Relaxed structures from a DFT study of Pt on Zn's site in MgZnO2 (Pmc21)

They can include metastable forms and reference structures, such as a clean host or a free molecule. Learned potentials proposed many of the starting structures, and made any amorphous part.

A periodic cell (Mg16O32PtZn15, atomic moments summing to 1.8 μB), relaxed in r2SCAN with forces of up to 0.10 eV/Å left:
64
Lattice="-6.5291 5.614 5.1527 -6.5291 5.614 -5.1527 -6.5291 -5.614 5.1527" pbc="T T T"
Mg -6.515 4.624 -2.604
Mg -9.794 4.677 -2.56
O -4.898 3.713 -1.976
O -8.162 3.762 -1.991
O -9.814 6.55 -1.957
Mg -9.774 0.955 -0.023
Mg -6.526 0.954 -0.01
Mg -3.271 0.954 -0.01
Zn -4.898 3.746 0.004
Zn -11.429 3.802 0.04
Zn -8.153 3.765 -0.013
Mg -13.061 6.593 0.011
Mg -9.795 6.592 0.011
Zn -11.427 9.363 -0.005
O -11.428 1.878 0.517
O -8.158 1.877 0.58
O -4.898 1.864 0.59
O -13.08 4.719 0.596
O -9.776 4.718 0.595
O -6.522 4.706 0.612
O -11.427 7.489 0.598
O -13.061 10.317 0.58
Mg -9.81 -0.99 2.549
Zn -14.79 1.935 2.547
Zn -8.065 1.935 2.548
Mg -6.532 -0.937 2.594
Pt -11.427 1.478 2.63
Zn -4.898 1.878 2.574
Mg -13.07 4.688 2.571
Mg -9.786 4.688 2.57
Mg -6.519 4.682 2.581
Zn -11.428 7.447 2.589
Zn -14.701 7.505 2.582
O -8.163 -1.854 3.161
O -4.898 -1.837 3.197
O -13.273 0.862 3.228
O -9.582 0.861 3.229
O -6.511 0.936 3.195
O -14.706 3.782 3.163
O -8.149 3.782 3.163
O -4.898 3.76 3.159
O -11.428 3.969 3.204
O -16.337 6.554 3.166
O -13.089 6.561 3.179
O -9.766 6.561 3.179
Mg -6.552 -4.66 5.129
Zn -8.173 -1.848 5.138
Zn -11.429 3.776 5.114
Mg -13.081 0.972 5.208
Mg -9.774 0.974 5.208
Zn -14.677 3.764 5.153
Zn -8.178 3.765 5.153
O -8.168 -3.736 5.732
O -11.428 1.879 5.736
O -16.322 4.703 5.733
O -9.803 -0.907 5.764
O -14.701 1.89 5.751
O -8.154 1.891 5.751
O -13.07 4.713 5.785
O -9.787 4.712 5.783
Mg -9.807 -0.931 7.733
Zn -14.685 1.89 7.734
Zn -11.428 1.915 7.734
O -13.047 0.94 8.318

A periodic cell (Mg16O32PtZn15, charge -2), relaxed in r2SCAN with forces of up to 0.31 eV/Å left:
64
Lattice="-6.5291 5.614 5.1527 -6.5291 5.614 -5.1527 -6.5291 -5.614 5.1527" pbc="T T T"
Mg -6.548 4.632 -2.561
O -8.203 3.739 -1.986
O -4.927 3.664 -2.011
O -9.851 6.567 -1.993
Mg -6.53 0.918 -0.026
Mg -3.282 0.934 -0.031
Zn -8.16 3.746 -0.001
Zn -4.89 3.746 -0.028
Mg -9.793 6.584 -0.035
Zn -11.466 9.348 -0.021
Mg -13.082 0.937 0.074
Mg -9.796 0.947 0.058
Zn -11.427 3.756 0.062
O -11.443 1.869 0.249
O -4.908 1.853 0.545
O -13.118 4.728 0.538
O -8.132 1.856 0.568
O -9.77 4.735 0.584
O -6.51 4.693 0.576
O -11.449 7.454 0.561
O -13.074 10.268 0.625
Mg -9.807 -1.136 2.506
Zn -4.932 1.876 2.536
Mg -13.183 4.72 2.493
Mg -6.455 4.716 2.533
Mg -6.552 -0.933 2.576
Mg -3.274 -0.921 2.581
Zn -14.687 1.858 2.568
Zn -8.236 1.947 2.575
Mg -9.743 4.643 2.564
Zn -11.451 7.391 2.554
Zn -14.749 7.502 2.57
Pt -10.73 2.269 3.026
O -8.143 -1.933 3.132
O -6.561 0.96 3.135
O -14.726 3.749 3.146
O -4.907 -1.766 3.184
O -9.58 0.571 3.243
O -13.261 0.8 3.214
O -4.89 3.746 3.151
O -8.028 3.853 3.158
O -11.536 4.148 3.158
O -16.292 6.497 3.218
O -9.779 6.54 3.155
O -13.123 6.563 3.161
Zn -8.2 -1.88 5.108
Mg -13.032 0.972 5.108
Mg -6.57 0.976 5.094
Zn -11.393 3.638 5.141
Zn -14.656 3.731 5.126
Zn -8.196 3.73 5.112
Mg -9.857 0.972 5.172
O -8.209 -3.749 5.726
O -14.693 1.858 5.725
O -8.183 1.858 5.743
O -16.328 4.639 5.709
O -9.809 -0.933 5.782
O -13.049 4.672 5.76
O -9.794 4.701 5.768
O -11.482 1.807 5.98
Mg -9.809 -0.951 7.741
Zn -14.65 1.813 7.704
Zn -11.44 1.906 7.968
O -13.094 0.892 8.395

A periodic cell (Mg16O32PtZn15, charge -1, atomic moments summing to 0.9 μB), relaxed in r2SCAN with forces of up to 0.11 eV/Å left:
64
Lattice="-6.5291 5.614 5.1527 -6.5291 5.614 -5.1527 -6.5291 -5.614 5.1527" pbc="T T T"
Mg -6.549 4.62 -2.564
O -8.205 3.728 -1.995
O -4.926 3.675 -1.991
O -9.852 6.556 -1.985
Mg -6.533 0.932 -0.03
Mg -3.267 0.938 -0.021
Zn -4.907 3.74 -0.006
Zn -11.422 3.763 0.029
Zn -8.153 3.755 -0.01
Mg -9.785 6.59 -0.023
Zn -11.46 9.333 -0.023
Mg -9.782 0.943 0.052
Mg -13.036 0.961 0.138
O -4.904 1.846 0.548
O -13.105 4.711 0.534
O -11.385 1.894 0.607
O -8.134 1.867 0.56
O -9.776 4.729 0.572
O -6.517 4.708 0.613
O -11.442 7.453 0.58
O -13.056 10.279 0.621
Mg -9.807 -1.142 2.501
Zn -4.927 1.873 2.537
Mg -13.193 4.721 2.489
Mg -9.754 4.66 2.547
Mg -6.557 -0.937 2.595
Mg -3.279 -0.929 2.586
Zn -14.702 1.862 2.575
Zn -8.191 1.939 2.554
Mg -6.483 4.715 2.581
Zn -11.444 7.405 2.571
Zn -14.76 7.491 2.563
Pt -10.835 2.219 2.809
O -8.148 -1.932 3.143
O -4.911 -1.831 3.181
O -9.596 0.609 3.18
O -13.259 0.799 3.187
O -6.55 0.95 3.15
O -4.906 3.74 3.154
O -14.732 3.754 3.156
O -8.078 3.831 3.181
O -11.543 4.118 3.167
O -16.348 6.522 3.218
O -9.769 6.537 3.162
O -13.129 6.561 3.153
Zn -8.203 -1.89 5.117
Mg -9.813 0.912 5.127
Mg -13.052 0.957 5.078
Mg -6.558 0.975 5.109
Zn -14.666 3.725 5.136
Zn -11.443 3.729 5.137
Zn -8.173 3.75 5.148
O -8.188 -3.753 5.731
O -8.195 1.856 5.725
O -16.334 4.644 5.702
O -9.81 -0.941 5.788
O -11.436 1.847 5.796
O -14.676 1.855 5.753
O -13.07 4.69 5.776
O -9.808 4.688 5.763
Zn -14.631 1.811 7.739
Mg -9.825 -0.953 7.754
Zn -11.432 1.897 7.784
O -13.018 0.928 8.435

A periodic cell (Mg16O32PtZn15, charge -1, atomic moments summing to 0.9 μB), relaxed in r2SCAN with forces of up to 0.19 eV/Å left:
64
Lattice="-6.5291 5.614 5.1527 -6.5291 5.614 -5.1527 -6.5291 -5.614 5.1527" pbc="T T T"
Mg -9.791 4.69 -2.559
Mg -6.477 4.662 -2.597
O -4.893 3.647 -1.978
O -8.146 3.789 -1.994
O -9.823 6.559 -1.958
Mg -3.305 0.944 -0.051
Mg -6.548 0.945 -0.021
Zn -8.145 3.782 -0.02
Zn -4.894 3.756 -0.007
Mg -9.785 6.585 0.005
Zn -11.435 9.367 -0.01
Mg -9.841 0.98 0.075
Zn -11.446 3.765 0.061
O -11.511 1.888 0.551
O -8.162 1.893 0.571
O -4.92 1.864 0.569
O -13.1 4.73 0.587
O -9.782 4.709 0.589
O -6.515 4.749 0.574
O -11.425 7.482 0.581
O -13.067 10.299 0.582
Zn -14.815 1.966 2.507
Zn -8.012 1.963 2.536
Mg -9.812 -1.002 2.551
Mg -6.535 -0.927 2.604
Zn -4.874 1.904 2.553
Mg -9.805 4.645 2.562
Mg -16.346 4.722 2.614
Mg -13.079 4.667 2.562
Mg -6.521 4.722 2.553
Zn -11.439 7.406 2.57
Zn -14.72 7.52 2.613
Pt -11.254 1.221 2.732
O -8.158 -1.882 3.145
O -13.306 0.932 3.081
O -4.913 3.783 3.148
O -9.766 6.531 3.139
O -4.896 -1.817 3.206
O -6.459 0.949 3.19
O -14.728 3.805 3.162
O -8.135 3.804 3.156
O -11.447 3.983 3.228
O -13.109 6.546 3.17
O -16.345 6.578 3.237
O -9.351 0.796 3.291
Zn -8.199 -1.829 5.123
Mg -13.028 1.009 5.058
Zn -14.674 3.753 5.148
Zn -11.435 3.753 5.121
Mg -6.595 -4.651 5.197
Mg -9.782 0.99 5.214
Mg -6.543 0.986 5.154
Zn -8.18 3.767 5.153
O -8.243 -3.714 5.688
O -14.668 1.867 5.72
O -16.316 4.679 5.722
O -9.818 -0.892 5.795
O -11.428 1.893 5.813
O -8.155 1.903 5.782
O -13.078 4.715 5.795
O -9.791 4.717 5.782
Zn -14.673 1.866 7.71
Zn -11.451 1.917 7.797
O -13.066 0.938 8.371

A periodic cell (Mg40O80PtZn39, charge +2, atomic moments summing to 1.8 μB), relaxed in r2SCAN with forces of up to 0.12 eV/Å left:
160
Lattice="13.0582 0 0 6.5291 5.614 -10.3053 6.5291 11.228 5.1527" pbc="T T T"
Mg 9.813 4.55 -7.769
Mg 6.51 4.55 -7.771
Zn 11.567 7.54 -7.771
Zn 17.808 7.539 -7.773
Mg 9.859 10.334 -7.76
Mg 19.52 10.332 -7.761
Mg 13.065 4.644 -7.713
Mg 16.316 4.644 -7.713
Zn 14.687 7.484 -7.718
Mg 13.074 10.285 -7.71
Mg 16.305 10.284 -7.71
Pt 8.161 7.437 -7.412
O 6.382 6.477 -7.189
O 9.938 6.476 -7.189
O 21.219 9.475 -7.187
O 13.071 6.517 -7.093
O 16.305 6.517 -7.093
O 11.428 9.372 -7.131
O 14.689 9.36 -7.125
O 17.95 9.371 -7.132
O 13.065 12.16 -7.138
O 16.312 12.159 -7.138
O 19.582 12.16 -7.106
O 22.854 12.162 -7.107
O 8.16 7.466 -5.34
Mg 6.433 6.515 -5.161
Mg 9.887 6.515 -5.162
Mg 13.066 12.196 -5.154
Mg 16.315 12.196 -5.153
Zn 14.692 14.95 -5.186
Zn 24.471 14.974 -5.155
Zn 4.88 3.727 -5.122
Zn 8.158 3.727 -5.138
Zn 11.441 3.725 -5.121
Zn 14.687 3.741 -5.131
Mg 13.075 6.563 -5.117
Mg 16.304 6.563 -5.117
Zn 11.449 9.366 -5.137
Zn 14.689 9.365 -5.134
Zn 17.935 9.366 -5.139
Zn 8.163 9.473 -5.113
Mg 19.579 12.203 -5.136
Mg 22.862 12.204 -5.136
Zn 17.968 14.97 -5.15
Zn 21.22 14.971 -5.13
O 11.433 7.483 -4.555
O 17.947 7.483 -4.555
O 11.437 13.096 -4.553
O 17.946 13.093 -4.552
O 13.068 15.91 -4.564
O 16.315 15.91 -4.561
O 6.531 4.693 -4.54
O 9.789 4.692 -4.543
O 13.06 4.694 -4.518
O 16.318 4.693 -4.519
O 14.69 7.489 -4.546
O 9.802 10.31 -4.54
O 13.058 10.324 -4.54
O 16.323 10.322 -4.543
O 19.582 10.31 -4.54
O 14.691 13.094 -4.547
O 21.221 13.084 -4.549
O 19.585 15.927 -4.529
O 22.854 15.926 -4.53
Zn 8.162 1.865 -2.562
Zn 14.692 1.865 -2.563
Mg 6.528 4.636 -2.572
Mg 9.792 4.637 -2.574
Zn 11.456 7.494 -2.563
Zn 14.689 7.495 -2.562
Zn 17.925 7.494 -2.563
Mg 9.812 10.285 -2.561
Mg 13.062 10.282 -2.56
Mg 16.32 10.281 -2.562
Mg 19.57 10.285 -2.561
Zn 11.429 13.085 -2.563
Zn 14.695 13.081 -2.559
Zn 17.962 13.084 -2.563
Zn 21.224 13.099 -2.56
Zn 4.889 1.861 -2.548
Zn 11.432 1.86 -2.549
Mg 13.068 4.644 -2.547
Mg 16.312 4.645 -2.547
Zn 8.162 7.489 -2.141
O 4.896 3.753 -1.982
O 8.161 3.754 -1.977
O 11.424 3.752 -1.986
O 6.522 6.524 -1.98
O 9.802 6.524 -1.98
O 13.062 6.524 -1.968
O 16.318 6.525 -1.968
O 8.162 9.382 -2.001
O 11.427 9.364 -1.98
O 14.691 9.37 -1.98
O 17.955 9.364 -1.981
O 9.795 12.144 -1.958
O 19.594 12.144 -1.959
O 13.06 12.151 -1.952
O 16.327 12.15 -1.954
O 11.412 14.968 -1.96
O 14.69 14.991 -1.977
O 17.97 14.966 -1.96
O 21.22 14.974 -1.963
O 14.69 3.73 -1.913
Mg 6.541 0.945 -0.007
Mg 9.781 0.944 -0.007
Zn 4.908 3.747 -0.007
Zn 8.165 3.739 0.009
Zn 11.413 3.746 -0.012
Mg 6.491 6.542 0.034
Mg 9.831 6.543 0.034
Mg 13.066 6.582 -0.001
Mg 16.314 6.583 -0.001
Zn 11.436 9.363 0.016
Zn 14.692 9.359 0.011
Zn 17.948 9.363 0.015
Mg 9.799 12.191 0.012
Mg 13.06 12.181 0.022
Mg 16.324 12.181 0.021
Mg 19.586 12.19 0.01
Mg 3.271 0.949 0.063
Mg 13.051 0.949 0.062
Zn 14.688 3.765 0.056
Zn 8.162 9.41 0.056
O 8.161 7.472 0.51
O 4.91 1.865 0.587
O 8.162 1.857 0.605
O 11.412 1.865 0.586
O 3.275 4.699 0.597
O 6.531 4.684 0.625
O 9.795 4.684 0.625
O 13.045 4.699 0.596
O 11.436 7.477 0.597
O 14.69 7.474 0.604
O 17.944 7.476 0.597
O 9.803 10.319 0.622
O 13.062 10.307 0.613
O 16.321 10.307 0.611
O 19.58 10.32 0.621
O 11.426 13.083 0.617
O 14.692 13.089 0.603
O 17.959 13.081 0.616
O 21.221 13.084 0.612
O 1.631 1.855 0.849
Zn 8.159 7.491 2.545
Zn 4.898 7.506 2.589
Zn 11.421 7.505 2.59
Zn 14.687 7.499 2.591
Mg 6.524 10.297 2.602
Mg 9.8 10.295 2.602
Mg 13.065 10.273 2.583
Mg 16.315 10.272 2.581
O 8.162 9.363 3.133
O 11.428 9.378 3.171
O 14.69 9.37 3.186
O 17.953 9.38 3.168
O 13.057 12.145 3.184
O 16.322 12.143 3.184
O 9.778 12.159 3.249
O 19.603 12.162 3.248

A periodic cell (Mg40O80PtZn39, atomic moments summing to 1.8 μB), relaxed in r2SCAN:
160
Lattice="13.0582 0 0 6.5291 5.614 -10.3053 6.5291 11.228 5.1527" pbc="T T T"
Mg 9.833 4.511 -7.753
Mg 19.491 10.315 -7.768
Mg 13.062 4.642 -7.717
Mg 6.561 4.684 -7.726
Mg 16.333 4.661 -7.724
Zn 11.51 7.497 -7.738
Zn 14.714 7.491 -7.732
Zn 17.945 7.518 -7.737
Mg 9.754 10.27 -7.738
Mg 13.032 10.281 -7.724
Mg 16.278 10.288 -7.74
Pt 8.53 7.406 -7.557
O 21.104 9.488 -7.155
O 13.109 6.522 -7.123
O 16.334 6.534 -7.126
O 6.493 6.572 -7.139
O 11.398 9.366 -7.137
O 14.662 9.373 -7.14
O 17.897 9.391 -7.14
O 22.838 12.144 -7.127
O 13.042 12.151 -7.123
O 16.299 12.154 -7.129
O 19.554 12.169 -7.128
O 10.129 6.262 -6.993
Zn 4.905 3.755 -5.159
Mg 6.547 6.589 -5.166
Mg 13.073 6.562 -5.152
Mg 16.334 6.571 -5.155
Zn 8.14 9.363 -5.166
Zn 17.938 9.363 -5.151
Mg 13.048 12.185 -5.15
Mg 16.31 12.182 -5.155
Mg 19.582 12.174 -5.157
Mg 22.846 12.182 -5.154
Zn 14.679 14.974 -5.157
Zn 17.961 14.961 -5.158
Zn 8.162 3.733 -5.137
Zn 11.43 3.717 -5.145
Zn 14.69 3.746 -5.148
Zn 11.412 9.357 -5.143
Zn 14.677 9.356 -5.148
Zn 21.216 14.966 -5.141
Zn 24.482 14.971 -5.14
Mg 9.853 6.509 -5.045
O 6.538 4.713 -4.561
O 13.053 4.692 -4.551
O 16.327 4.699 -4.552
O 8.2 7.469 -4.57
O 14.701 7.474 -4.565
O 17.968 7.479 -4.567
O 9.776 10.306 -4.555
O 11.418 13.087 -4.556
O 14.681 13.091 -4.56
O 17.948 13.076 -4.569
O 21.212 13.081 -4.561
O 16.324 15.91 -4.557
O 9.799 4.639 -4.496
O 11.459 7.484 -4.539
O 13.046 10.312 -4.546
O 16.305 10.311 -4.544
O 19.572 10.303 -4.539
O 13.057 15.927 -4.544
O 19.582 15.917 -4.541
O 22.848 15.922 -4.544
Zn 4.895 1.869 -2.567
Zn 8.159 1.86 -2.566
Zn 11.431 1.857 -2.561
Zn 14.686 1.874 -2.552
Mg 6.523 4.661 -2.586
Mg 13.05 4.657 -2.577
Mg 16.316 4.659 -2.579
Zn 8.158 7.486 -2.569
Zn 11.433 7.494 -2.555
Zn 14.688 7.482 -2.58
Zn 17.95 7.483 -2.581
Mg 9.786 10.278 -2.579
Mg 13.049 10.268 -2.573
Mg 16.315 10.258 -2.572
Mg 19.586 10.254 -2.571
Zn 17.976 13.029 -2.579
Zn 11.431 13.106 -2.565
Zn 14.681 13.068 -2.569
Zn 21.224 13.093 -2.567
Mg 9.785 4.631 -2.538
O 8.14 3.743 -1.982
O 11.427 3.741 -1.984
O 4.892 3.757 -1.993
O 14.684 3.763 -1.988
O 6.528 6.532 -1.979
O 9.793 6.523 -1.985
O 13.059 6.531 -1.976
O 16.321 6.532 -1.977
O 8.164 9.361 -1.983
O 11.414 9.374 -1.981
O 14.68 9.361 -1.984
O 17.951 9.361 -1.98
O 9.8 12.146 -1.965
O 13.05 12.135 -1.965
O 16.319 12.127 -1.965
O 19.611 12.114 -1.96
O 18.001 14.89 -1.979
O 11.449 14.995 -1.994
O 14.693 14.953 -1.977
O 21.234 14.974 -1.985
Mg 6.53 0.943 0
Mg 3.259 0.956 0.022
Mg 9.787 0.951 0.001
Mg 13.05 0.967 0.038
Zn 4.883 3.75 -0.005
Zn 8.139 3.744 0.003
Zn 11.408 3.748 -0.005
Zn 14.668 3.784 0.009
Mg 6.52 6.57 -0.005
Mg 9.783 6.576 -0.007
Mg 13.048 6.591 -0.009
Mg 16.318 6.58 -0.004
Zn 8.16 9.362 0.011
Zn 11.413 9.371 0.009
Zn 14.687 9.359 0.008
Zn 17.956 9.359 0.011
Mg 9.792 12.195 0.008
Mg 13.052 12.181 0.006
Mg 16.323 12.175 0.01
Mg 19.594 12.177 0.009
O 1.624 1.904 0.555
O 4.903 1.863 0.59
O 8.156 1.861 0.585
O 11.407 1.872 0.583
O 3.258 4.71 0.598
O 6.513 4.701 0.61
O 9.772 4.703 0.591
O 13.023 4.724 0.578
O 8.151 7.476 0.584
O 11.41 7.485 0.581
O 14.684 7.477 0.588
O 17.951 7.476 0.59
O 9.785 10.322 0.613
O 13.053 10.309 0.607
O 16.319 10.303 0.613
O 19.586 10.307 0.617
O 11.427 13.1 0.593
O 14.687 13.076 0.596
O 17.959 13.064 0.604
O 21.218 13.093 0.604
Zn 4.878 7.487 2.579
Zn 8.14 7.492 2.575
Zn 11.398 7.497 2.574
Zn 14.672 7.479 2.579
Mg 6.521 10.279 2.591
Mg 9.784 10.284 2.587
Mg 13.054 10.267 2.578
Mg 16.316 10.265 2.585
O 8.154 9.37 3.163
O 11.416 9.374 3.162
O 14.683 9.362 3.172
O 17.95 9.366 3.174
O 13.053 12.138 3.182
O 16.319 12.138 3.183
O 19.589 12.145 3.21
O 9.792 12.152 3.198

A periodic cell (Mg40O80PtZn39, charge -2), relaxed in r2SCAN:
160
Lattice="13.0582 0 0 6.5291 5.614 -10.3053 6.5291 11.228 5.1527" pbc="T T T"
Zn 11.547 7.569 -7.787
Zn 17.838 7.573 -7.786
Mg 6.582 4.61 -7.731
Mg 9.739 4.611 -7.731
Mg 13.04 4.66 -7.699
Mg 16.34 4.66 -7.699
Zn 14.693 7.503 -7.743
Mg 9.785 10.269 -7.732
Mg 13.067 10.299 -7.725
Mg 16.311 10.3 -7.723
Mg 19.594 10.273 -7.731
Pt 8.161 6.688 -7.351
O 10.184 6.436 -7.126
O 19.197 6.436 -7.126
O 13.114 6.539 -7.13
O 16.271 6.54 -7.13
O 11.45 9.415 -7.133
O 14.69 9.387 -7.141
O 17.93 9.417 -7.132
O 13.061 12.158 -7.116
O 16.318 12.159 -7.116
O 19.563 12.169 -7.123
O 22.875 12.166 -7.124
O 21.218 9.621 -7.044
Zn 4.922 3.755 -5.166
Zn 8.162 3.772 -5.198
Zn 11.396 3.755 -5.165
Mg 6.591 6.581 -5.195
Mg 9.732 6.583 -5.194
Mg 13.035 6.579 -5.171
Mg 16.347 6.58 -5.17
Zn 8.163 9.323 -5.175
Mg 19.604 12.148 -5.154
Mg 22.835 12.146 -5.155
Zn 14.689 3.732 -5.108
Zn 14.69 9.348 -5.15
Zn 11.393 9.352 -5.147
Zn 17.995 9.352 -5.146
Mg 13.042 12.16 -5.145
Mg 16.34 12.158 -5.145
Zn 17.975 14.948 -5.127
Zn 24.465 14.948 -5.129
Zn 14.694 14.957 -5.123
Zn 21.22 14.956 -5.131
O 13.038 4.707 -4.574
O 16.34 4.708 -4.573
O 11.404 7.473 -4.554
O 14.691 7.463 -4.57
O 17.98 7.473 -4.554
O 14.692 13.041 -4.589
O 11.408 13.057 -4.557
O 17.973 13.057 -4.556
O 13.04 15.876 -4.571
O 16.344 15.879 -4.571
O 6.537 4.701 -4.537
O 9.785 4.703 -4.536
O 9.807 10.311 -4.485
O 13.056 10.287 -4.547
O 16.327 10.284 -4.547
O 19.578 10.312 -4.484
O 21.22 13.075 -4.54
O 19.598 15.921 -4.53
O 22.843 15.92 -4.53
O 8.161 7.523 -4.402
Zn 4.909 1.873 -2.562
Zn 8.164 1.881 -2.593
Zn 11.415 1.874 -2.558
Mg 6.54 4.671 -2.58
Mg 9.782 4.673 -2.579
Mg 13.042 4.674 -2.6
Mg 16.336 4.675 -2.6
Zn 11.395 7.473 -2.582
Zn 14.69 7.455 -2.587
Zn 17.992 7.472 -2.581
Mg 13.043 10.216 -2.578
Mg 16.339 10.215 -2.579
Zn 14.691 12.952 -2.599
Zn 11.414 13.057 -2.563
Zn 17.966 13.06 -2.561
Zn 8.16 7.505 -2.475
Mg 9.784 10.272 -2.531
Mg 19.598 10.274 -2.53
Zn 21.22 13.095 -2.543
Zn 14.688 1.889 -2.366
O 4.907 3.769 -2.003
O 8.161 3.756 -1.981
O 11.413 3.77 -2.001
O 14.689 3.842 -2.035
O 13.043 6.544 -1.978
O 16.339 6.545 -1.979
O 11.412 9.347 -1.96
O 14.691 9.34 -1.988
O 17.971 9.346 -1.961
O 13.032 12.069 -1.972
O 16.349 12.068 -1.971
O 14.69 14.769 -2
O 11.434 14.929 -2
O 17.945 14.932 -1.999
O 21.219 14.979 -1.965
O 6.529 6.518 -1.917
O 9.795 6.521 -1.918
O 8.161 9.389 -1.899
O 9.78 12.138 -1.909
O 19.599 12.14 -1.908
Mg 6.54 0.943 -0.013
Mg 9.783 0.942 -0.012
Zn 8.161 3.748 0.002
Zn 4.887 3.761 -0.016
Zn 11.431 3.762 -0.013
Zn 14.688 3.784 0.011
Mg 6.527 6.572 0.036
Mg 9.795 6.573 0.036
Mg 13.053 6.584 -0.007
Mg 16.328 6.584 -0.007
Zn 11.422 9.365 0.022
Zn 14.694 9.357 0.003
Zn 17.963 9.365 0.021
Mg 13.061 12.183 -0.003
Mg 16.322 12.182 -0.002
Mg 13.059 0.948 0.055
Mg 3.264 0.951 0.054
Zn 8.166 9.382 0.074
Mg 9.783 12.203 0.074
Mg 19.598 12.204 0.074
O 1.632 1.906 0.156
O 4.934 1.883 0.543
O 11.389 1.882 0.543
O 8.162 1.865 0.572
O 3.282 4.729 0.599
O 6.534 4.699 0.616
O 9.786 4.701 0.617
O 13.037 4.729 0.6
O 8.161 7.479 0.616
O 11.426 7.483 0.601
O 14.69 7.476 0.587
O 17.956 7.483 0.601
O 9.808 10.317 0.65
O 13.066 10.308 0.613
O 16.319 10.308 0.614
O 19.577 10.316 0.649
O 11.443 13.098 0.594
O 14.691 13.09 0.581
O 17.938 13.098 0.597
O 21.219 13.101 0.694
Zn 14.691 7.448 2.586
Zn 4.896 7.493 2.59
Zn 8.159 7.498 2.605
Zn 11.424 7.494 2.591
Mg 6.518 10.274 2.623
Mg 9.805 10.276 2.624
Mg 13.066 10.264 2.584
Mg 16.315 10.263 2.584
O 14.691 9.347 3.177
O 8.162 9.37 3.179
O 11.441 9.366 3.181
O 17.94 9.364 3.179
O 9.851 12.131 3.187
O 13.08 12.136 3.173
O 16.303 12.134 3.174
O 19.529 12.128 3.189
